First-principles data

Crystal, Symmetry, System, Functional, Remark, Net spin on all the N atoms [electrons], Net spin on all the Nb atoms [electrons], Net spin on all the O atoms [electrons], Net spin on all the Zr atoms [electrons]
monoclinic ZrO2, P2_1/c, "niobium replacing zirconium next to nitrogen replacing oxygen, S = 1/2 center of charge +1 and roughly C1 symmetry, on the O site coordinated by 3 Zr at 2.09 Å on average", HSE06, this charge is never the stable one, 0.84, -0.02, 0.19, -0.01